DFT results

tetragonal SrCaTi2O6 (#121) by DFT-PBEsol -> volume 11.4 A^3/atom
La2HfZrO7 (Imma) by DFT-PBE -> mass density 6.869 g/cm3, average nearest-neighbour interatomic distance 2.172 Å, a-axis lattice constant 7.666 Å, b lattice parameter 7.671 Å, unit-cell edge length c 10.85 Å, mean nearest-neighbour (NN) distance of zirconium for a coordination number of 6 2.115 Å